N on C's site with added H near the interface of SiO2 on the polar faces of 4H-SiC, 3.9 Å into the 4H-SiC from interface 1, the Si face, (0001), of 4H-SiC against SiO2 by HSE (remark: one site in one model; not checked against measurements) → binding energy (positive if bound) relative to a free H atom (charge +1 before and after) -0.37 eV